- La3TmCu28O48 (Fm-3), element: Tm: r2SCAN+U, harmonic RMS displacement of Tm along one axis at 298 K (r2SCAN+U) 0.077 Å